Simulation summary

Compound; Method; Energy difference for the hop (final minus initial) [eV]; Energy barrier for the hop [eV]
sulfur hopping along the O-Si⁴⁺-O unit at site 20, with Si-O-Si bond angles of 144° and 132°, in model A of the SiO2/Si(001) interface (net charge +1); PET-MAD (a learned potential); -0.818; 0.342
interfacial Tl migration in Si(001)/SiO2 at ε = -2.0% (model A, O–Si⁴⁺–O path around site 10, θ(Si–O–Si) = 134° and 118°); PET-MAD (a learned potential); 3.77; 3.77
interfacial C migration in Si(001)/SiO2 at ε = +2.0% (model A, O–Si⁴⁺–O path around site 31, θ(Si–O–Si) = 161° and 148°); PET-MAD (a learned potential); -0.608; 1.70
Si diffusion across the Si⁴⁺-O-Si⁴⁺ bridge in amorphous SiO2 (model G, site 21, Si-O-Si bond angle 130°); PET-MAD (a learned potential); -0.518; 1.49
atom of boron moving across linkage 21 (Si²⁺-O-Si⁴⁺, bond angle of 150 degrees) at the -1.2%-strained model B interface between Si(001) and SiO2; PET-MAD (a learned potential); 0.0177; 1.12
O hopping along Si³⁺-CH2(for O)-Si⁴⁺ at a thick Si(001)/SiO2 interface, model F (across 7: Si-O-Si 132°); PET-MAD (a learned potential); -0.158; 1.98